Computed values

formula; space group; case; method; result
K2ZnGeCl6; R3; +3% biaxial strain in the (10-10) plane, other dimensions held; PET-OMAD-S (machine-learned potential); lowest zone-centre optic mode frequency (negative when imaginary) 28.44 cm-1
SnHg2ZnS4; I-42m; -; r²SCAN; lowest zone-centre optic mode frequency (negative when imaginary) 19.73 cm-1
Sr2SbBr; R-3m; -; PBEsol; atomic volume 35.5 Å^3/atom
LiHS; Ama2; on the lattice of LiHSe; r2SCAN+D4; calculated direct band gap 3.947 eV